{"formula": "Mg6S5Se", "sg": "C2/m", "xc": "SevenNet-0+D3(BJ) (machine-learned potential)", "formation energy [eV/atom]": -1.53}
{"formula": "Ga4Al4N5As3", "sg": "Cm", "xc": "r2SCAN+SOC", "density of states within about 0.4 eV of the Fermi level [states/eV per atom]": 0.051}
{"formula": "Heusler NbNi2Sn", "case": "Ga atom occupying a Sn lattice site, 1 out of 8", "xc": "r2SCAN+rVV10", "remark": "doubtful", "density of states within about 0.4 eV of the Fermi level [states/eV per atom]": 0.511}
{"formula": "Ag2AlF5", "case": "(010) thin film, approximately 14 Å thick, indexed in the ordered unit cell, with Cl on the outermost F sites", "xc": "DFT-HSE06", "ionization potential [eV]": 8.31}
{"formula": "Sn3Pt2S10", "sg": "C2/m", "case": "two-dimensional (2D) nanosheet, 2 ML", "xc": "r2SCAN+rVV10", "ionization potential [eV]": 6.60}
{"formula": "LaInOSe2", "sg": "P4/nmm", "xc": "DFT-PBEsol", "calculated smallest direct gap [eV]": 0.781}
{"formula": "Mn3Fe(10-11) surface", "sg": "P6_3/mmc", "case": "11.5 Å thick layer", "xc": "DFT-r2SCAN", "density of states within about 0.2 eV of the Fermi level [states/eV per atom]": 1.276}
{"formula": "Sr2Pd3ZnSi4", "sg": "C222", "case": "Ga substituting for Si (site 3 of 3), 1 in 12", "xc": "MACE-MPA-0 (machine-learned potential)", "substitution energy [eV]": -0.06}
{"formula": "HfPdNiAl", "sg": "P6_3mc", "xc": "DFT-r2SCAN", "volume [Å³/atom]": 15.5}
{"formula": "FePt2Au", "case": "(11-20) thin film, thickness ~8 Å, Li replacing the outermost Au atoms", "xc": "DFT-r2SCAN", "work function [eV]": 4.35}
{"formula": "Mg3Nb6O11", "sg": "P-3m1", "case": "Er atom occupying a Mg lattice site (4-fold site), 1 out of 6", "xc": "MACE-MPA-0 (machine-learned potential)", "substitution energy [eV]": -0.76}
{"formula": "NbCoGe(11-20) surface", "sg": "P6_3mc", "case": "8.0 Å thick layer", "xc": "r2SCAN-L", "density of states within about 0.2 eV of the Fermi level [states/eV per atom]": 0.819}
{"formula": "TiCu4", "sg": "I4/m", "case": "(100) surface, 8.7 Å film", "xc": "DFT (LDA)", "density of states within about 0.2 eV of the Fermi level [states/eV per atom]": 0.649}
{"formula": "YCo2SiP", "sg": "I4mm", "case": "S atom occupying a P lattice site, 1 out of 5", "xc": "MS-B86bl", "density of states within about 0.4 eV of the Fermi level [states/eV per atom]": 0.504, "spin polarisation near the Fermi level [%]": 28.47, "net spin moment of the cell [μB]": 5.351, "largest spin moment on one atom [μB]": 0.615}
{"formula": "L10 NiFe", "sg": "P4/mmm", "case": "Pb atom occupying a Fe lattice site, 1 out of 16", "xc": "MACE-MPA-0 (machine-learned potential)", "substitution energy [eV]": 1.73}
{"formula": "ZnTiSiO5", "sg": "Cc", "case": "Al atom occupying a Si lattice site, 1 out of 4", "xc": "DFT-r2SCAN", "substitution energy [eV]": 2.40}
{"formula": "Y2Pt3AuAl4", "sg": "P-4m2", "case": "neutral native Au interstitial, vs. pure elements, 30 atoms/cell", "xc": "DFT-r2SCAN", "remark": "doubtful: a label or description may not fit the structure that was computed", "formation energy [eV]": 1.44}
{"formula": "MgSn3Zn4O8", "sg": "Pm", "case": "N atom occupying an O lattice site (site 8 of 8), 1 out of 16", "xc": "HSE06+D3(BJ)", "remark": "doubtful: the cell isn't fully relaxed", "substitution energy [eV]": 3.94}
{"formula": "La2Cu3Ga6", "sg": "P-62m", "case": "(10-10) surface, 19.7 Å film", "xc": "HISS", "remark": "doubtful: it includes the strain energy of another functional's geometry", "surface energy [J/m2]": 1.20}
{"formula": "Pt2CuGa", "sg": "P4/mmm", "case": "neutral Cu-on-Pt antisite, vs. pure elements, 32 atoms/cell", "xc": "DFT-PBEsol", "formation energy [eV]": 0.61}
{"formula": "CaF2", "sg": "Fm-3m", "case": "Pb atom occupying a Ca lattice site, 1 out of 16", "xc": "vdW-DF3-opt1", "substitution energy [eV]": 5.27}
{"formula": "PdNi3(010) surface", "sg": "C2/m", "case": "3.9 Å thick layer", "xc": "PBEsol+DMFT", "largest lasting moment of a d shell in the paramagnet [μB]": 0.740, "largest instantaneous moment of a d shell [μB]": 1.044, "mass enhancement of the quasiparticles": 4.438}
{"formula": "Mg4Nb4FeRu3Ni4", "sg": "P-43m", "xc": "revTPSS", "remark": "doubtful: it includes the strain energy of another functional's geometry", "formation energy [eV/atom]": -0.06}
{"formula": "Ti6GaSn2", "sg": "P31m", "case": "neutral interstitial H, 27 atoms/cell", "xc": "DFT (LDA)", "density of states within about 0.4 eV of the Fermi level [states/eV per atom]": 0.898}